BiMgK (P4/nmm, No. 129) by HSEsol → average volume per atom 33 A^3/atom
NaSbO4H2 (P21/c, No. 14) by r2SCAN+rVV10 → calculated minimum direct band gap 3.11 eV